{"formula": "RhRu2Ni", "sg": "P3m1", "xc": "PBE", "ρ0λ within the basal plane [10⁻¹⁶ Ω m²]": 5.486, "c-axis resistivity scaling figure of merit (ρ0λ) [10⁻¹⁶ Ω m²]": 6.107}
{"formula": "Ge3MgO6Zn2", "sg": "P3m1", "case": "in the MgSn3Zn2O6 lattice", "xc": "vdW-DF-cx", "calculated energy band gap [eV]": 1.15}
{"formula": "CsF6RbSn", "sg": "P-3m1", "case": "ordered P-3m1 structure with 100% unlike-atom pairs", "xc": "LDA", "average volume per atom [A^3/atom]": 16.6}
{"formula": "NiTi2Zn", "sg": "P4/mmm", "xc": "PBE", "formation enthalpy [eV per atom]": -0.25}